DFT results

Within r²SCAN on r²SCAN+rVV10 geometries, a surface Ru atom (bonded to 9 Ru, and to S of the adsorbate; level with the adsorbate-free surface's top heavy atom) beside reacted H2S (split into S (on Ru) and 2 × H (on Ru)) on bare Ru(0001) (coverage 0.99 per nm²) (remark: other products may be lower) is found to have a Q_Bader of Ru (ground state) of 0.06 e and a final-state partial charge on Ru from Bader analysis, including the charge of the core hole of -0.24 e.